First-principles data

formula; space group; case; theory; result; experiment
AuSn2; Fm-3m; (111)-oriented surface, t_film = 3.9 Å; revPBE; electronic DOS in a window of about ±0.2 eV centered on the Fermi energy 0.560 states/eV per atom; -
NiHg2CdPb2; R-3m; -; DFT (PBEsol); ΔEf 0.11 eV per atom; -
Hf2Zr3NbN6; P3m1; -; DFT (PBEsol); "a-axis length 3.113 Å; unit cell dimension c 16.32 Å"; -
4H-Au; P63/mmc; (0001)-oriented surface, t_film = 11.9 Å; DFT (PBEsol); surface formation energy 1.00 J/m^2; Au (fcc, Fm-3m): mean surface energy 1.4 J/m² (solid surface tension)